| crystal | symmetry | theory | result |
|---|---|---|---|
| ZnGa₂Te₂Se₂ | C2 | r²SCAN+rVV10 | elastic constant (C44) 35.0 GPa; elastic constant (C55) 16.6 GPa; elastic constant (C66) 32.8 GPa; elastic constant (C15) -1.4 GPa; elastic constant (C25) -0.1 GPa; elastic constant (C35) -0.1 GPa |
| Sc₅CP₂ | Pbam | r²SCAN | elastic constant (C44) 100 GPa; elastic constant (C55) 96.9 GPa; elastic constant (C66) 60.1 GPa |
| ZnGeO₃ (zinc metagermanate) | C2/c | r²SCAN | elastic constant (C46) 23.3 GPa |
| SrP₂O₆ (strontium metaphosphate) | P2₁/c | r²SCAN | elastic constant (C11) 120 GPa; elastic constant (C12) 29.7 GPa; elastic constant (C13) 24.0 GPa; elastic constant (C22) 75.3 GPa; elastic constant (C23) 41.2 GPa; elastic constant (C33) 85.3 GPa |